| Crystal | Space group | System | Theory | Result |
|---|---|---|---|---|
| Na8Pd9Pb3 | R-3m | - | DFT (r2SCAN) | total magnetic moment per atom 0.0 μ_B/atom |
| Zr2TiNi9 | P6_3/mmc | - | DFT (r2SCAN) | volume 12 A^3/atom |
| CaCuScS3 | P2_1/m | - | HSEsol | total magnetic moment per atom 0.0 μ_B/atom |
| CaCuSi | P6_3/mmc | - | DFT (r2SCAN) | E_form -0.4 eV atom⁻¹ |
| CuCd2GaSe4 | I-42m | - | r2SCANh | calculated bandgap 1.2 eV |
| HfVGe | I4/mmm | - | DFT (PBE) | E_form -0.6 eV atom⁻¹ |
| Cs2ThI3Cl3 | R3 | - | DFT (r2SCAN) | E_form -2.1 eV atom⁻¹ |
| GdAg2Zn | Fm-3m | - | DFT (r2SCAN) | D_calc 9.10 g/cm³; cohesion energy 2.98 eV atom⁻¹; total density of states (TDOS) at E_F 0.56 per eV per atom |
| L12 Pt3Pb | - | - | the RPA on formation and cohesion (on PBEsol's orbitals) | RPA formation energy -0.17 eV atom⁻¹ |
| Na5Cu3Au2O10 | P-1 | - | r2SCAN+rVV10 | total magnetic moment per atom 0.0 μ_B/atom |
| vanadium(III) oxyhydroxide | P-1 | - | r2SCAN+U+rVV10 | max. atomic moment 1.48 μ_B; μ_0M 0.00 T; energy by which FM order is favored over the best competing order -13 meV per magnetic atom |
| NiPO4 | C2/c | double counting: following, kelvin: 600 | PBEsol+DMFT at 600 K with no U on the anions | minimum of the magnetic-ion character at the VBM and at the CBM (DMFT, 0 if gapless or if the gap is set by a wide band) 0.0 % |
| Rb2VCl4 | Cmcm | - | r2SCAN+rVV10 | max. atomic moment 2.31 μ_B; μ_0M 0.00 T; energy by which FM order is favored over the best competing order -243 meV per magnetic atom |
| CoTeO4 | I41md | - | hybrid DFT (HSE06) | volume 11 A^3/atom |
| ScOs2 | Fd-3m | compare: structure | LDA against the same structure | relative energy ΔE_LDA with respect to the trial's reported lower-energy structure 70 meV/atom |
| zinc(II) sulfide | I-43d | - | DFT (r2SCAN) | total magnetic moment per atom 0.0 μ_B/atom |